DFT results

## hafnium gallium carbide Hf₅Ga₂C₃ (No. 166)
mBEEF results
remark: doubtful: it includes the strain energy of another functional's geometry
formation energy from the elements: -0.90 eV/atom

## BiSF (No. 186)
PET-MAD-S 1.6+D3(BJ) (machine-learned potential) results
formation energy from the elements: -1.42 eV/atom

## scandium indium gallium nitride Sc₄InGaN₂ (No. 187)
MACE-MPA-0 (machine-learned potential) results
formation energy from the elements: -1.21 eV/atom

## Ru3ZnSi2 (P4/mmm)
LAK results
remark: doubtful: it includes the strain energy of another functional's geometry
formation energy from the elements: -0.48 eV/atom